Hf2Zr2Ni3As8 [P-4m2, tetragonal] by DFT (r2SCAN) => formation energy from the elements -0.79 eV per atom
Ca3FeN3 [Cmcm, orthorhombic], (010) surface plane, film thickness 9.9 Å by DFT (PBEsol) => electronic density of states near the Fermi level (within about 0.2 eV) 0.448 states/eV per atom, spin polarisation in the vicinity of the Fermi level 28.56 %, highest spin moment of any atom 2.138 Bohr magnetons